Calculations on Cs2PO3 in C2/m with r2SCAN yield an E_form of -2.25 eV atom⁻¹.
Calculations on M-niobium pentoxide with r2SCAN yield an E_form of -2.87 eV atom⁻¹. In experiments on Nb2O5 (phase not stated), the formation enthalpy is -1940 kJ/mol (298 K).
Calculations on tetragonal CaTl3F in P4/nmm with r2SCAN+rVV10 yield an E_form of -1.35 eV atom⁻¹.
With HSE06, we obtain for monoclinic Hg2Si2O5 in C2 an E_form of -2.01 eV atom⁻¹.